{"compound": "orthorhombic Sc₈O₅N", "space_group": "Pmmm", "system": "spin-orbit: if heavy", "method": "r2SCAN with the coupling to phonons", "γ (r2SCAN, with SOC correction if any) [mJ/(mol K²)]": 18.85}
{"compound": "trigonal NbY₂C₂", "space_group": "P3̄m1", "system": "spin-orbit: if heavy", "method": "r2SCAN with the coupling to phonons", "γ (r2SCAN, with SOC correction if any) [mJ/(mol K²)]": 9.93}
{"compound": "rhombohedral scandium monoboride (ScB)", "space_group": "R3̄m", "system": "spin-orbit: if heavy", "method": "r2SCAN with the coupling to phonons", "γ (r2SCAN, with SOC correction if any) [mJ/(mol K²)]": 2.97}
{"compound": "rhombohedral Al₃NiTa₂", "space_group": "R3̄m", "method": "Eliashberg theory (on r2SCAN's linear response, with PBEsol's spin-orbit correction)", "γ (r2SCAN, with SOC correction if any) [mJ/(mol K²)]": 9.06, "anisotropic Eliashberg Tc (r2SCAN, with any spin-orbit correction) [K]": 0.0, "total EPC strength": 0.25, "isotropic Eliashberg Tc (r2SCAN, SOC-corrected where applicable) [K]": 0.0, "λ⟨ω²⟩ (r2SCAN, with any SOC correction) [meV²]": 147, "ω_log [meV]": 19.2}
{"compound": "rhombohedral Al₃Li", "space_group": "R3̄m", "system": "spin-orbit: if heavy", "method": "r2SCAN with the coupling to phonons", "γ (r2SCAN, with SOC correction if any) [mJ/(mol K²)]": 5.23}
{"compound": "Ti4NbC3N2", "space_group": "C2/m", "method": "r2SCAN with the coupling to phonons", "γ (r2SCAN, with SOC correction if any) [mJ/(mol K²)]": 12.00}
{"compound": "BaPd2P2", "space_group": "I4/mmm", "system": "spin-orbit: if heavy", "method": "r2SCAN with the coupling to phonons", "γ (r2SCAN, with SOC correction if any) [mJ/(mol K²)]": 12.19}
{"compound": "Ti4NbN4", "space_group": "Cm", "method": "r2SCAN with the coupling to phonons", "γ (r2SCAN, with SOC correction if any) [mJ/(mol K²)]": 12.53}
{"compound": "LiSc2O3", "space_group": "P-3m1", "system": "spin-orbit: if heavy", "method": "r2SCAN with the coupling to phonons", "γ (r2SCAN, with SOC correction if any) [mJ/(mol K²)]": 7.82}
{"compound": "cubic TaTi₇C₈", "space_group": "Fm3̄m", "method": "Eliashberg theory (on r2SCAN's linear response, with PBEsol's spin-orbit correction)", "γ (r2SCAN, with SOC correction if any) [mJ/(mol K²)]": 8.15, "anisotropic Eliashberg Tc (r2SCAN, with any spin-orbit correction) [K]": 0.0, "total EPC strength": 0.30, "isotropic Eliashberg Tc (r2SCAN, SOC-corrected where applicable) [K]": 0.0, "λ⟨ω²⟩ (r2SCAN, with any SOC correction) [meV²]": 972, "ω_log [meV]": 46.5}
{"compound": "V2Mo", "space_group": "P-3m1", "system": "spin-orbit: if heavy", "method": "r2SCAN with the coupling to phonons", "γ (r2SCAN, with SOC correction if any) [mJ/(mol K²)]": 11.86}
{"compound": "orthorhombic Y₄CN", "space_group": "Imma", "method": "r2SCAN with the coupling to phonons", "γ (r2SCAN, with SOC correction if any) [mJ/(mol K²)]": 10.69}
{"compound": "β1-AlCu₃", "method": "r2SCAN with the coupling to phonons", "γ (r2SCAN, with SOC correction if any) [mJ/(mol K²)]": 3.13}
{"compound": "cubic Tc₄ZrSc", "space_group": "F4̄3m", "system": "spin-orbit: if heavy", "method": "r2SCAN with the coupling to phonons", "γ (r2SCAN, with SOC correction if any) [mJ/(mol K²)]": 41.43}
{"compound": "Sc2Tc3Ni", "space_group": "R-3m", "system": "spin-orbit: if heavy", "method": "r2SCAN with the coupling to phonons", "γ (r2SCAN, with SOC correction if any) [mJ/(mol K²)]": 17.07}
{"compound": "monoclinic CdSr₄Si₇", "space_group": "C2", "method": "r2SCAN with the coupling to phonons", "γ (r2SCAN, with SOC correction if any) [mJ/(mol K²)]": 11.93}